{"formula": "TiNiSi2O7", "sg": "P1, no. 1", "case": "temperature: 300", "xc": "r²SCAN+U", "4-phonon to total scattering rate ratio τ_4ph⁻¹/τ_tot⁻¹ for heat-carrying modes (phonon BTE, r2SCAN+U, 300 K) [%]": 13.0, "r2SCAN+U BTE phonon MFP at 50% thermal conductivity accumulation at room temperature [nm]": 26.0}